DFT results

| Crystal | Symmetry | System | Method | Remark | Result |
|---|---|---|---|---|---|
| ZrNiAl-type ScRuSi | - | at the r2SCAN equilibrium geometry | LAK + Boltzmann transport with a constant relaxation time | the same calculation in r2SCAN missed its lab check on Hall coefficients for a constant mean free path; the mean Hall coefficient's sign depends on the scattering that is assumed; so anisotropic that a polycrystal's value can lie far from the mean | ordinary RH at 295 K (H ∥ a, low-field limit, negative if electron-like) 8.28 ×10⁻¹⁰ m³/C; RH (ordinary, B → 0, B ∥ c, T = 295 K, negative if electron-like) 24.5 ×10⁻¹⁰ m³/C; orientation-averaged normal Hall coefficient at 295 K (low field, negative for n-type conduction) 13.7 ×10⁻¹⁰ m³/C |
| YCuIn | No. 189 | at the r2SCAN equilibrium geometry | r2SCAN + Boltzmann transport with a constant mean free path | this method missed its lab check; so anisotropic that a polycrystal's value can lie far from the mean | ordinary RH at 295 K (H ∥ a, low-field limit, negative if electron-like) 1.95 ×10⁻¹⁰ m³/C; RH (ordinary, B → 0, B ∥ c, T = 295 K, negative if electron-like) 16.8 ×10⁻¹⁰ m³/C; orientation-averaged normal Hall coefficient at 295 K (low field, negative for n-type conduction) 6.90 ×10⁻¹⁰ m³/C |
| Ca3Pd | No. 62 | r2SCAN-optimized geometry with lattice parameters c < a < b | r2SCAN + Boltzmann transport with a constant mean free path | this method missed its lab check; the mean Hall coefficient's sign depends on the scattering that is assumed; the bands' parts of the mean Hall coefficient nearly cancel, so unequal scattering could change even its sign | ordinary RH at 295 K (H ∥ a, low-field limit, negative if electron-like) 1.66 ×10⁻¹⁰ m³/C; ordinary Hall coefficient for B ∥ b and ωcτ ≪ 1 at 295 K (RH < 0 for electrons) 1.16 ×10⁻¹⁰ m³/C; RH (ordinary, B → 0, B ∥ c, T = 295 K, negative if electron-like) 6.21 ×10⁻¹⁰ m³/C; orientation-averaged normal Hall coefficient at 295 K (low field, negative for n-type conduction) 3.01 ×10⁻¹⁰ m³/C |
| CaGa | No. 63 | r²SCAN geometry, a < c < b setting | HSE06 + Boltzmann transport with a constant mean free path | the same calculation in r2SCAN missed its lab check; the lattice has imaginary phonons at 295 K in one or more functionals; so anisotropic that a polycrystal's value can lie far from the mean | ordinary RH at 295 K (H ∥ a, low-field limit, negative if electron-like) 17.0 ×10⁻¹⁰ m³/C; ordinary Hall coefficient for B ∥ b and ωcτ ≪ 1 at 295 K (RH < 0 for electrons) -1.12 ×10⁻¹⁰ m³/C; RH (ordinary, B → 0, B ∥ c, T = 295 K, negative if electron-like) -1.50 ×10⁻¹⁰ m³/C; orientation-averaged normal Hall coefficient at 295 K (low field, negative for n-type conduction) 4.80 ×10⁻¹⁰ m³/C |
| CsHg | No. 2 | r2SCAN-relaxed structure, a < b < c | r2SCAN + Boltzmann transport with a constant mean free path | this method missed its lab check; the mean Hall coefficient's sign depends on the scattering that is assumed; the bands' parts of the mean Hall coefficient nearly cancel, so unequal scattering could change even its sign | orientation-averaged normal Hall coefficient at 295 K (low field, negative for n-type conduction) 2.02 ×10⁻¹⁰ m³/C |
| MgCu2-type SrAl2 | No. 227 | at the r2SCAN equilibrium geometry | PBEsol + Boltzmann transport with a constant relaxation time | the same calculation in r2SCAN missed its lab check on Hall coefficients for a constant mean free path | normal Hall coefficient at 295 K (low field, negative for n-type conduction) 2.17 ×10⁻¹⁰ m³/C |
| CaPtIn | Pnma | r2SCAN structure, axes b < a < c | PBEsol + Boltzmann transport with a constant relaxation time | the same calculation in r2SCAN missed its lab check on Hall coefficients for a constant mean free path; so anisotropic that a polycrystal's value can lie far from the mean | ordinary RH at 295 K (H ∥ a, low-field limit, negative if electron-like) 5.20 ×10⁻¹⁰ m³/C; ordinary Hall coefficient for B ∥ b and ωcτ ≪ 1 at 295 K (RH < 0 for electrons) 0.328 ×10⁻¹⁰ m³/C; RH (ordinary, B → 0, B ∥ c, T = 295 K, negative if electron-like) 2.07 ×10⁻¹⁰ m³/C; orientation-averaged normal Hall coefficient at 295 K (low field, negative for n-type conduction) 2.53 ×10⁻¹⁰ m³/C |
| YPd | No. 63 | r²SCAN geometry, a < c < b setting | LAK + Boltzmann transport with a constant mean free path | the same calculation in r2SCAN missed its lab check; the mean Hall coefficient's sign depends on the scattering that is assumed; so anisotropic that a polycrystal's value can lie far from the mean | ordinary RH at 295 K (H ∥ a, low-field limit, negative if electron-like) -0.316 ×10⁻¹⁰ m³/C; ordinary Hall coefficient for B ∥ b and ωcτ ≪ 1 at 295 K (RH < 0 for electrons) 0.323 ×10⁻¹⁰ m³/C; RH (ordinary, B → 0, B ∥ c, T = 295 K, negative if electron-like) 0.142 ×10⁻¹⁰ m³/C; orientation-averaged normal Hall coefficient at 295 K (low field, negative for n-type conduction) 0.050 ×10⁻¹⁰ m³/C |
| TiS | No. 187 | at the r2SCAN equilibrium geometry | LAK + Boltzmann transport with a constant relaxation time | the same calculation in r2SCAN missed its lab check on Hall coefficients for a constant mean free path; a component's sign depends on the scattering that is assumed | ordinary RH at 295 K (H ∥ a, low-field limit, negative if electron-like) 129 ×10⁻¹⁰ m³/C; RH (ordinary, B → 0, B ∥ c, T = 295 K, negative if electron-like) 75.8 ×10⁻¹⁰ m³/C; orientation-averaged normal Hall coefficient at 295 K (low field, negative for n-type conduction) 111 ×10⁻¹⁰ m³/C |
| BaCd | No. 221 | at the r2SCAN equilibrium geometry | PBEsol + Boltzmann transport with a constant mean free path | the same calculation in r2SCAN missed its lab check | normal Hall coefficient at 295 K (low field, negative for n-type conduction) 2.17 ×10⁻¹⁰ m³/C |
| CaCu5-type SrCu5 | No. 191 | at the r2SCAN equilibrium geometry | LAK + Boltzmann transport with a constant relaxation time | the same calculation in r2SCAN missed its lab check on Hall coefficients for a constant mean free path; a component's sign depends on the scattering that is assumed | ordinary RH at 295 K (H ∥ a, low-field limit, negative if electron-like) 0.379 ×10⁻¹⁰ m³/C; RH (ordinary, B → 0, B ∥ c, T = 295 K, negative if electron-like) -2.81 ×10⁻¹⁰ m³/C; orientation-averaged normal Hall coefficient at 295 K (low field, negative for n-type conduction) -0.683 ×10⁻¹⁰ m³/C |
| Li2AgAl | No. 216 | - | RPBE + Boltzmann transport with electron-phonon scattering | the same calculation in r2SCAN missed its lab check on Hall coefficients for a constant mean free path | normal Hall coefficient at 295 K (low field, negative for n-type conduction) 1.09 ×10⁻¹⁰ m³/C; Hall mobility limited by electron-phonon scattering at T = 295 K 15 cm²/Vs |
| MgAlSi | Pnma | r2SCAN structure, axes b < a < c | HSE06 + Boltzmann transport with a constant relaxation time | the same calculation in r2SCAN missed its lab check on Hall coefficients for a constant mean free path; a component's sign depends on the scattering that is assumed; so anisotropic that a polycrystal's value can lie far from the mean | ordinary RH at 295 K (H ∥ a, low-field limit, negative if electron-like) -0.170 ×10⁻¹⁰ m³/C; ordinary Hall coefficient for B ∥ b and ωcτ ≪ 1 at 295 K (RH < 0 for electrons) -0.556 ×10⁻¹⁰ m³/C; RH (ordinary, B → 0, B ∥ c, T = 295 K, negative if electron-like) -0.120 ×10⁻¹⁰ m³/C; orientation-averaged normal Hall coefficient at 295 K (low field, negative for n-type conduction) -0.282 ×10⁻¹⁰ m³/C |
| RhZn | Pm-3m | r2SCAN structure | r2SCAN+SOC + Boltzmann transport with a constant relaxation time | the same calculation in r2SCAN missed its lab check on Hall coefficients for a constant mean free path | normal Hall coefficient at 295 K (low field, negative for n-type conduction) 1.49 ×10⁻¹⁰ m³/C |
| La7Ni3 | No. 186 | at the r2SCAN equilibrium geometry | LAK + Boltzmann transport with a constant mean free path | the same calculation in r2SCAN missed its lab check | ordinary RH at 295 K (H ∥ a, low-field limit, negative if electron-like) 3.43 ×10⁻¹⁰ m³/C; RH (ordinary, B → 0, B ∥ c, T = 295 K, negative if electron-like) -8.51 ×10⁻¹⁰ m³/C; orientation-averaged normal Hall coefficient at 295 K (low field, negative for n-type conduction) -0.551 ×10⁻¹⁰ m³/C |
| HgTl | Pm-3m | - | PBEsol + Boltzmann transport with electron-phonon scattering | the same calculation in r2SCAN missed its lab check on Hall coefficients for a constant mean free path; the phonons aren't converged | normal Hall coefficient at 295 K (low field, negative for n-type conduction) -2.03 ×10⁻¹⁰ m³/C; Hall mobility limited by electron-phonon scattering at T = 295 K 6.0 cm²/Vs |
| CaF2-type NiSi2 | - | at the r2SCAN equilibrium geometry | r2SCAN + Boltzmann transport with a constant mean free path | this method missed its lab check; the mean Hall coefficient's sign depends on the scattering that is assumed; the bands' parts of the mean Hall coefficient nearly cancel, so unequal scattering could change even its sign | normal Hall coefficient at 295 K (low field, negative for n-type conduction) -0.689 ×10⁻¹⁰ m³/C |
| BaSn5 | No. 191 | at the r2SCAN equilibrium geometry | LAK + Boltzmann transport with a constant relaxation time | the same calculation in r2SCAN missed its lab check on Hall coefficients for a constant mean free path; so anisotropic that a polycrystal's value can lie far from the mean | ordinary RH at 295 K (H ∥ a, low-field limit, negative if electron-like) 1.80 ×10⁻¹⁰ m³/C; RH (ordinary, B → 0, B ∥ c, T = 295 K, negative if electron-like) -0.963 ×10⁻¹⁰ m³/C; orientation-averaged normal Hall coefficient at 295 K (low field, negative for n-type conduction) 0.882 ×10⁻¹⁰ m³/C |
| rock-salt YAs | Fm-3m | - | RPBE + Boltzmann transport with electron-phonon scattering | the same calculation in r2SCAN missed its lab check on Hall coefficients for a constant mean free path; the functionals disagree on the Hall coefficient's sign | normal Hall coefficient at 295 K (low field, negative for n-type conduction) -3.32 ×10⁻¹⁰ m³/C; Hall mobility limited by electron-phonon scattering at T = 295 K 11 cm²/Vs |
| B19 MoIr | - | b is the shortest and c the longest lattice vector | PBEsol + Boltzmann transport with electron-phonon scattering | the same calculation in r2SCAN missed its lab check on Hall coefficients for a constant mean free path | ordinary RH at 295 K (H ∥ a, low-field limit, negative if electron-like) 2.59 ×10⁻¹⁰ m³/C; ordinary Hall coefficient for B ∥ b and ωcτ ≪ 1 at 295 K (RH < 0 for electrons) 3.36 ×10⁻¹⁰ m³/C; RH (ordinary, B → 0, B ∥ c, T = 295 K, negative if electron-like) 1.89 ×10⁻¹⁰ m³/C; orientation-averaged normal Hall coefficient at 295 K (low field, negative for n-type conduction) 2.61 ×10⁻¹⁰ m³/C; lattice-scattering-limited Hall mobility at 295 K based on averages over directions 26 cm²/Vs |
| Ti3Pt5 | No. 72 | r²SCAN geometry, a < c < b setting | r2SCAN + Boltzmann transport with a constant mean free path | this method missed its lab check | ordinary RH at 295 K (H ∥ a, low-field limit, negative if electron-like) 0.435 ×10⁻¹⁰ m³/C; ordinary Hall coefficient for B ∥ b and ωcτ ≪ 1 at 295 K (RH < 0 for electrons) 1.41 ×10⁻¹⁰ m³/C; RH (ordinary, B → 0, B ∥ c, T = 295 K, negative if electron-like) 3.16 ×10⁻¹⁰ m³/C; orientation-averaged normal Hall coefficient at 295 K (low field, negative for n-type conduction) 1.67 ×10⁻¹⁰ m³/C |
| HfNiGa | No. 189 | at the r2SCAN equilibrium geometry | r2SCAN + Boltzmann transport with a constant mean free path | this method missed its lab check; may not be converged; so anisotropic that a polycrystal's value can lie far from the mean; numerically unsure, as it hardly conducts in one direction | ordinary RH at 295 K (H ∥ a, low-field limit, negative if electron-like) 0.790 ×10⁻¹⁰ m³/C; RH (ordinary, B → 0, B ∥ c, T = 295 K, negative if electron-like) 55.4 ×10⁻¹⁰ m³/C; orientation-averaged normal Hall coefficient at 295 K (low field, negative for n-type conduction) 19.0 ×10⁻¹⁰ m³/C |
| Os | No. 194 | - | r2SCAN + Boltzmann transport with electron-phonon scattering | this method missed its lab check on Hall coefficients for a constant mean free path | ordinary RH at 295 K (H ∥ a, low-field limit, negative if electron-like) 1.25 ×10⁻¹⁰ m³/C; RH (ordinary, B → 0, B ∥ c, T = 295 K, negative if electron-like) 0.893 ×10⁻¹⁰ m³/C; orientation-averaged normal Hall coefficient at 295 K (low field, negative for n-type conduction) 1.13 ×10⁻¹⁰ m³/C; lattice-scattering-limited Hall mobility at 295 K based on averages over directions 16 cm²/Vs |
| Ir2ZnB2 | No. 139 | at the r2SCAN equilibrium geometry | r2SCAN+SOC + Boltzmann transport with a constant mean free path | the same calculation in r2SCAN missed its lab check; so anisotropic that a polycrystal's value can lie far from the mean | ordinary RH at 295 K (H ∥ a, low-field limit, negative if electron-like) 33.7 ×10⁻¹⁰ m³/C; RH (ordinary, B → 0, B ∥ c, T = 295 K, negative if electron-like) -5.07 ×10⁻¹⁰ m³/C; orientation-averaged normal Hall coefficient at 295 K (low field, negative for n-type conduction) 20.8 ×10⁻¹⁰ m³/C |
| Pt2Si | I4/mmm | - | PBEsol + Boltzmann transport with electron-phonon scattering | the same calculation in r2SCAN missed its lab check on Hall coefficients for a constant mean free path; so anisotropic that a polycrystal's value can lie far from the mean | ordinary RH at 295 K (H ∥ a, low-field limit, negative if electron-like) -0.797 ×10⁻¹⁰ m³/C; RH (ordinary, B → 0, B ∥ c, T = 295 K, negative if electron-like) 0.691 ×10⁻¹⁰ m³/C; orientation-averaged normal Hall coefficient at 295 K (low field, negative for n-type conduction) -0.301 ×10⁻¹⁰ m³/C; lattice-scattering-limited Hall mobility at 295 K based on averages over directions 7.3 cm²/Vs |
| beta-WB | Cmcm | r2SCAN structure, axes c < a < b | PBEsol + Boltzmann transport with a constant mean free path | the same calculation in r2SCAN missed its lab check | ordinary RH at 295 K (H ∥ a, low-field limit, negative if electron-like) -0.706 ×10⁻¹⁰ m³/C; ordinary Hall coefficient for B ∥ b and ωcτ ≪ 1 at 295 K (RH < 0 for electrons) -0.800 ×10⁻¹⁰ m³/C; RH (ordinary, B → 0, B ∥ c, T = 295 K, negative if electron-like) -1.40 ×10⁻¹⁰ m³/C; orientation-averaged normal Hall coefficient at 295 K (low field, negative for n-type conduction) -0.967 ×10⁻¹⁰ m³/C |
| Zr5AlPb3 | No. 193 | at the r2SCAN equilibrium geometry | PBEsol + Boltzmann transport with a constant mean free path | the same calculation in r2SCAN missed its lab check; the mean Hall coefficient's sign depends on the scattering that is assumed; so anisotropic that a polycrystal's value can lie far from the mean | ordinary RH at 295 K (H ∥ a, low-field limit, negative if electron-like) -1.79 ×10⁻¹⁰ m³/C; RH (ordinary, B → 0, B ∥ c, T = 295 K, negative if electron-like) 10.6 ×10⁻¹⁰ m³/C; orientation-averaged normal Hall coefficient at 295 K (low field, negative for n-type conduction) 2.36 ×10⁻¹⁰ m³/C |
| SrCd2Ge2 | No. 139 | at the r2SCAN equilibrium geometry | HSE06 + Boltzmann transport with a constant mean free path | the same calculation in r2SCAN missed its lab check; the mean Hall coefficient's sign depends on the scattering that is assumed | ordinary RH at 295 K (H ∥ a, low-field limit, negative if electron-like) -1.54 ×10⁻¹⁰ m³/C; RH (ordinary, B → 0, B ∥ c, T = 295 K, negative if electron-like) -0.399 ×10⁻¹⁰ m³/C; orientation-averaged normal Hall coefficient at 295 K (low field, negative for n-type conduction) -1.16 ×10⁻¹⁰ m³/C |
| AuTe2I | No. 51 | crystal structure from r²SCAN, cell edges b, c, a in order of increasing length | HSE06 + Boltzmann transport with a constant relaxation time | the same calculation in r2SCAN missed its lab check on Hall coefficients for a constant mean free path; without dispersion, so weakly bound layers or chains may lie too far apart; its Fermi surface is small, so slight doping could change this greatly; so anisotropic that a polycrystal's value can lie far from the mean | ordinary RH at 295 K (H ∥ a, low-field limit, negative if electron-like) 313 ×10⁻¹⁰ m³/C; ordinary Hall coefficient for B ∥ b and ωcτ ≪ 1 at 295 K (RH < 0 for electrons) -1050 ×10⁻¹⁰ m³/C; RH (ordinary, B → 0, B ∥ c, T = 295 K, negative if electron-like) -230 ×10⁻¹⁰ m³/C; orientation-averaged normal Hall coefficient at 295 K (low field, negative for n-type conduction) -324 ×10⁻¹⁰ m³/C |
| MgAgSb | No. 216 | - | RPBE + Boltzmann transport with electron-phonon scattering | the same calculation in r2SCAN missed its lab check on Hall coefficients for a constant mean free path; without dispersion, so weakly bound layers or chains may lie too far apart; may not be converged; the functionals disagree on the Hall coefficient's sign | normal Hall coefficient at 295 K (low field, negative for n-type conduction) -0.156 ×10⁻¹⁰ m³/C; Hall mobility limited by electron-phonon scattering at T = 295 K 0.50 cm²/Vs |
| AuCu3-type LaTl3 | - | at the r2SCAN equilibrium geometry | HSE06 + Boltzmann transport with a constant mean free path | the same calculation in r2SCAN missed its lab check; the mean Hall coefficient's sign depends on the scattering that is assumed | normal Hall coefficient at 295 K (low field, negative for n-type conduction) 1.62 ×10⁻¹⁰ m³/C |
| BaPdAs2 | No. 63 | r2SCAN-optimized geometry with lattice parameters c < a < b | r2SCAN + Boltzmann transport with a constant mean free path | this method missed its lab check; may not be converged; so anisotropic that a polycrystal's value can lie far from the mean | ordinary RH at 295 K (H ∥ a, low-field limit, negative if electron-like) -7.44 ×10⁻¹⁰ m³/C; ordinary Hall coefficient for B ∥ b and ωcτ ≪ 1 at 295 K (RH < 0 for electrons) 2.64 ×10⁻¹⁰ m³/C; RH (ordinary, B → 0, B ∥ c, T = 295 K, negative if electron-like) 15.6 ×10⁻¹⁰ m³/C; orientation-averaged normal Hall coefficient at 295 K (low field, negative for n-type conduction) 3.62 ×10⁻¹⁰ m³/C |